Computed values

We ran PBEsol + Landauer transport on the hcp Ti(0001) / Al-terminated θ-CuAl2(110) junction (bottom-to-top order, commensurate at 3:1 surface unit cells, ≤3% strain, close-packed directions aligned) (remark: the same calculation in r2SCAN missed its lab check on sharp joins of pure metals; an idealized interface; may not be converged; its magnetic state is unsure) and found that its spin-resolved specific resistance (spin up) is 13.2 fΩ m² and its spin-down specific resistance is 13.2 fΩ m².
When GeH4 adsorbed on amorphous SiO₂ with 4.1 OH/nm² (1.45 nm² supercell, gas pressure 10 Pa) is calculated with transition-state theory on ωB97M-V//r2SCAN+rVV10 (remark: not checked against measurements; one patch of a glass that a learned potential made; the reference surface relaxed to a lower form; the slab has a lower form), the lg θeq for molecular adsorption at 250 °C, with no reactions considered is -7.4.